Computed values

When tetragonal Fr2 I4 Sn1 [I4/mmm, no. 139] is calculated with HISS+SOC, the mean electron mass is 0.15 electron masses.
When Co substituting for Rh in La7Rh3 [P63mc] (1 in 12) is calculated with r²SCAN+rVV10 (remark: doubtful: it includes the strain energy of another functional's geometry), the substitution energy is 1.8 eV.
We ran DFT-PBEsol on cubic Cl6 Fr2 In1 Sc1 [Fm-3m, no. 225] and found that its volume is 32 Å³ per atom.
We ran DFT-PBEsol on a neutral Si vacancy in La4Si3 [I-43d] (28-atom cell) and found that its density of states within about 0.4 eV of the Fermi level is 0.769 states/eV per atom.
When F substituting for O (site 1 of 3) in Ba5Co5O14 [P-3m1] (1 in 14) is calculated with DFT-r2SCAN, the net spin moment of the cell is 10 μB and the largest spin moment on one atom is 2.909 μB.
We ran PET-MAD-S 1.6 (machine-learned potential) on the (100) surface of Ta2Ru5As [Pbam] (8.1 Å film) and found that its surface energy is 2.7 J/m².
When Pt incorporated on the Ti sublattice (Pt_Ti) in monoclinic Se4 Ti1 Zr1 [P2/m, no. 10] (1-in-4 replacement) is calculated with PET-OMat-S (machine-learned potential) (remark: doubtful: it includes the strain energy of another functional's geometry), the substitution energy is 2.7 eV.
When cubic Ni4 Pt1 Zr1 [F-43m, no. 216] is calculated with SevenNet-l3i5 (machine-learned potential), the longitudinal speed of sound in a polycrystal is 5.258 km/s, the transverse speed of sound in a polycrystal is 2.576 km/s and the elastic Debye temperature is 365.9 K.
We ran DFT-PBEsol on cubic Cu1 Pd1 Sc1 Sn1 [F-43m, no. 216] and found that its density of states within about 0.4 eV of the Fermi level is 0.364 states/eV per atom.
When BaAlP2O8 [P-3m1] is calculated with TASK, the density of states within about 0.4 eV of the Fermi level is 0.506 states/eV per atom.
When a neutral Pb vacancy (V_Pb) (site 2 of 4) in orthorhombic Pb4 S3 Se1 [Cmmm, no. 65] (32-atom host supercell, chemical potentials taken from the elemental phases) is calculated with DFT (LDA) (remark: doubtful: it includes the strain energy of another functional's geometry), the defect formation energy is 2.9 eV.
When Ca5H5BrCl9 [P1] (close pair) is calculated with mBEEF (remark: doubtful: it includes the strain energy of another functional's geometry), the interaction energy of the pair (negative for attraction) is 0.002 eV.
We ran DFT-r2SCAN on the (110) tetragonal Mo3 Ta2 surface [P4/mmm, no. 123] (t_film = 9.0 Å) and found that its work function is 4.6 eV.
We ran rVV10 on Cl incorporated on the Se sublattice (Cl_Se) (site 3 of 7) in triclinic Ga8 Se7 Te1 [P1, no. 1] (1-in-14 replacement) (remark: doubtful) and found that its net spin moment of the cell is 0.104 μB and its largest spin moment on one atom is 0.011 μB.
When Br substituting for O (6-fold site) in SrCu2O3 [Pmmn] (1 in 24) is calculated with DFT-PBEsol, the lattice constant a is 3.964 Å, the lattice constant b is 11.55 Å, the lattice constant c is 3.549 Å, the mean distance from the doped site to its 2 nearest neighbours is 2.241 Å and the change in volume per atom is 4.080 %.
When CaCuAu3Al8 [C2/m] is calculated with DFT-r2SCAN, the energy of formation is -0.3 eV per atom.
We ran HSE12 on a (10-10)-oriented slab of Al1 F6 K2 (ca. 10 Å thick, in the ordered crystal's own setting, outermost K sites occupied by Na) and found that its computed band gap is 0.0 eV.
When a neutral C interstitial defect (C_i) in monoclinic N6 Ti1 V1 W4 [Pm, no. 6] (supercell size: 24 atoms) is calculated with DFT-r2SCAN, the largest shift of a host atom is 0.690 Å.
When the (110) tetragonal Ru3 Ti4 W1 surface [P4/mmm, no. 123] (t_film = 8.6 Å) is calculated with r²SCAN+rVV10, the work function is 4.7 eV.
We ran DFT-PBEsol on tetragonal In3 S4 [I4_1/amd, no. 141] and found that its lattice constant a is 7.793 Å and its lattice constant c is 10.92 Å.
When As incorporated on the N sublattice (As_N) (site 5 of 7) in rhombohedral C1 N7 Ti7 V1 [R3m, no. 160] (4.76% As-doped) is calculated with DFT-r2SCAN, the lattice constant a is 3.018 Å, the lattice constant c is 59.38 Å, the mean distance from the doped site to its 6 nearest neighbours is 2.404 Å and the change in volume per atom is 3.372 %.
When the (10-10) surface of BaRh2In [P63/mmc] (12.0 Å film) is calculated with DFT-HSE06, the density of states within about 0.2 eV of the Fermi level is 0.224 states/eV per atom.
When LuTaN2O [Pmc21] is calculated with DFT-PBEsol, the computed widest gap near the Fermi level is 1.588 eV and the computed gap between filled and empty levels is 1.588 eV.
When Mo substituting for Hf in HfTe5 [Cmcm] (1 in 6) is calculated with DFT-HSE06, the computed gap between filled and empty levels is 0.000 eV.